At the r2SCAN+rVV10 level, AgCd2AlTe4 (I-42m) shows a bulk modulus of 46 GPa.